DFT results

1. TaTi2N3 (space group P-6m2): DFT-PBE cell volume per atom 10 Å^3/atom
2. InAlPAs (space group Pmm2), under 1 GPa pressure: DFT-PBE (remark: without LO-TO splitting) maximum zone-center phonon frequency (no LO-TO splitting) 393 cm^-1
3. SiGe (space group Cm), -3% biaxial strain in the (010) plane: PET-MAD-S 1.6 (machine-learned potential) strain-induced change in total energy 19.98 meV/atom, average of the two in-plane principal stresses (tension taken as positive) -5.247 GPa
4. CsSrBr3 (space group Pnma), -1.5% uniaxial strain along [010]: DFT-PBEsol strain-induced change in total energy 0.825 meV/atom, uniaxial stress (+ tensile, − compressive) -0.394 GPa